Calculations on the reaction O-H* + HfCl4 → O-HfCl3* + HCl at a full inhibitor layer of acetic acid (bound by AcOH + OH* → C2H3O2* + H2O; 3.4 per nm²) on amorphous SiO2 with 4.1 OH/nm² (1.45 nm² cell) with rev-vdW-DF2//r²SCAN+rVV10 (remark: not checked against measurements; one patch of a glass that a learned potential made; the slab has a lower form) yield a ΔE‡ relative to the separated reactants of 0.06 eV, an E_TS − E_IS, with the adsorbed state as initial state (IS) of 1.18 eV, a TS energy on the inhibited surface relative to that on the uninhibited surface, each at its best site of 0.53 eV and a reaction energy including product desorption, relative to the separated reactants of -0.10 eV.

Calculations on the reaction RuO4 → RuO4* (in which the surface's Si-N bond parts) at a full inhibitor layer of butyltrihydroxysilane (bound by Si(nBu)(OH)3 + NH2* → SiC4H11O3* + NH3; 3.4 per nm²) on a-Si3N4 with 4.3 NH2/nm² and 4.3 NH/nm² (1.16 nm² cell) with rev-vdW-DF2//r²SCAN+rVV10 (remark: not checked against measurements; a structure isn't fully relaxed; from a constrained structure, not a true saddle; its edge-sharing tetrahedra may be unusually reactive; its electronic state is in doubt; one patch of a glass that a learned potential made; the slab has a lower form) yield a ΔE‡ relative to the separated reactants of 3.02 eV, an E_TS − E_IS, with the adsorbed state as initial state (IS) of 3.34 eV and a TS energy on the inhibited surface relative to that on the uninhibited surface, each at its best site of 2.70 eV.